Calculated properties

ωB97X-D3(BJ) run on gaseous V(NMe2)2, name: bis(dimethylamido)vanadium finished: distance from central V to ligand N = 1.877 Å, nitrogen–vanadium–nitrogen angle = 141 °
ωB97X-D3(BJ) run on gaseous V(NMe2)2⁺, triplet, cation of: bis(dimethylamido)vanadium finished: distance from central V to ligand N = 1.785 Å, nitrogen–vanadium–nitrogen angle = 115 °